Calculated properties

the study of a defect (r²SCAN, against HSE06's band edges, with one trapped carrier's self-interaction removed) run on B-type scandium sesquioxide (#12), Li_Sc defect finished: defect's formation energy in mid-gap, under the growth that favours it = 0.29 eV
the study of a defect (r²SCAN, against HSE06's band edges) run on Zr3N4 (Pnma), Sb on Zr's site finished: defect's formation energy in mid-gap, under the growth that favours it = 2.32 eV
the study of a defect (r²SCAN, against HSE06's band edges, with one trapped carrier's self-interaction removed) run on Sr7W4O19 (#12), P_i defect finished: defect's formation energy in mid-gap, under the growth that favours it = -0.77 eV, interstitial's formation energy in mid-gap, from its element = -2.58 eV
the study of a defect (r²SCAN, against HSE06's band edges) run on 2H-carborundum, Au_Si defect finished: defect's formation energy in mid-gap, under the growth that favours it = 6.14 eV
the study of a defect (r²SCAN+rVV10, against HSE06's band edges) run on ordered CdTe0.2Se0.8 (#156), Cu_i defect finished: defect's formation energy in mid-gap, under the growth that favours it = 0.79 eV, interstitial's formation energy in mid-gap, from its element = 0.79 eV
the study of a defect (r²SCAN+rVV10, against HSE06's band edges) run on cinnabar-type mercury(II) selenide, Sn_Se defect finished: defect's formation energy in mid-gap, under the growth that favours it = 1.77 eV
the study of a defect (r²SCAN, against HSE06's band edges) run on La2NHCl2 (#72), S_Cl defect finished: defect's formation energy in mid-gap, under the growth that favours it = 1.12 eV
the study of a defect (r²SCAN, against HSE06's band edges, with one trapped carrier's self-interaction removed) run on BaTi5O11 (barium pentatitanate) (#14), Na_i defect finished: defect's formation energy in mid-gap, under the growth that favours it = -1.11 eV, interstitial's formation energy in mid-gap, from its element = -2.55 eV
the study of a defect (r²SCAN, against HSE06's band edges) run on MgBeSi2P4 (#82), Ir_Si defect finished: defect's formation energy in mid-gap, under the growth that favours it = 2.97 eV, defect's formation energy in mid-gap on its cheapest site, under the growth that favours it = 2.97 eV
the study of a defect (r²SCAN, against HSE06's band edges) run on CuInSnSe4 (I-4), interstitial Al finished: defect's formation energy in mid-gap, under the growth that favours it = 1.83 eV, interstitial's formation energy in mid-gap, from its element = -0.18 eV
the study of a defect (r²SCAN+rVV10, against HSE06's band edges) run on Ag2CdSnSe2S2 (#5), Rh_Sn defect finished: defect's formation energy in mid-gap, under the growth that favours it = 2.38 eV
the study of a defect (r²SCAN+rVV10, against HSE06's band edges) run on diindium pentatelluride(I), Te_i defect finished: defect's formation energy in mid-gap, under the growth that favours it = 1.18 eV, interstitial's formation energy in mid-gap, from its element = 1.18 eV
the study of a defect (r²SCAN, against HSE06's band edges) run on BeZnSi2As4 (#82), Ca_Zn defect finished: defect's formation energy in mid-gap, under the growth that favours it = 2.20 eV, defect's formation energy in mid-gap on its cheapest site, under the growth that favours it = 2.20 eV
the study of a defect (r²SCAN+rVV10, against HSE06's band edges) run on CdInPS (#160), Zn_In defect finished: defect's formation energy in mid-gap, under the growth that favours it = 0.56 eV
the study of a defect (r²SCAN, against HSE06's band edges) run on ordered LiTa0.75Nb0.25O3 (#146), Mo_Ta defect finished: defect's formation energy in mid-gap, under the growth that favours it = -0.48 eV
the study of a defect (r²SCAN, against HSE06's band edges) run on Zn2Mo3O8 (P63mc), Cu on Zn's site finished: defect's formation energy in mid-gap, under the growth that favours it = 0.75 eV